PBE gives beta′-CuZn (remark: without LO-TO splitting) a highest optical phonon frequency at Γ of 195 cm-1.
PBE predicts that HgPbS₂ [P3m1, #156] has a crystal density of 6.238 g/cm3, an average nearest-neighbor distance ⟨d_NN⟩ of 2.664 Å, a cell parameter a of 4.278 Å, a c-axis lattice parameter of 7.925 Å and an average distance from the Pb site to its 4 nearest neighbors of 2.887 Å.
r²SCAN predicts that calcium titanate [Pm-3m, #221] (at the lattice parameters of SrTiO₃) has a Poisson's ratio from the Hill-averaged bulk and shear moduli of 0.235, a longitudinal wave speed c_L in a polycrystal of 8.910 km s⁻¹, a S-wave velocity of the polycrystalline material of 5.246 km s⁻¹ and a Debye temperature (elastic) of 757.6 K. Experiment gives unstrained CaTiO3 (Pnma) a Debye temperature of 750 K (calorimetric, from low-temperature heat capacity). Experiment gives unstrained CaTiO3 (orthorhombic, Pnma) a longitudinal speed of sound of 8.84 km/s (polycrystal) and a transverse speed of sound of 5.07 km/s (polycrystal). Experiment gives unstrained CaTiO3 (perovskite, Pnma) a Poisson's ratio of 0.25.
AM05 gives BrFe₂Sb [R-3m, #166] an electronic density of states near the Fermi level (within about 0.2 eV) of 1.501 states/eV per atom, a Fermi-surface average of v_F of 1.854 10⁵ m/s, a spin polarization near E_F of -63.46 % and a largest single-site spin moment (m_max) of 2.453 μB.